Compound, Space group, System, Method, Remark, Isotropic ⁵⁵Mn HFC a_iso [MHz], Axial hyperfine constant b(⁵⁵Mn) (A∥ = A_iso + 2b) [MHz]
Si₂N₂O (disilicon dinitride oxide), Cmc2₁, "Mn_Si center, charge -2, spin 5/2, about C1 symmetry, nucleus: Mn with 1 O at 1.92 Å and 3 N at 1.99 to 2.02 Å, part of the defect and with the most spin", PBEsol on HSE06 geometries, "transition-metal guests' couplings missed their lab check; the orbital term is left out, and may be large", -95.7, 0.97
wurtzite gallium mononitride, P6₃mc, "nearest-neighbor Mn_Ga–Be_Ga pair, charge -1, spin 2, about Cs symmetry, nucleus: Mn with 4 N at 1.92 to 2.04 Å, part of the defect and with the most spin", r²SCAN on HSE06 geometries, "transition-metal guests' couplings missed their lab check; the orbital term is left out, and may be large", -69.9, -23.8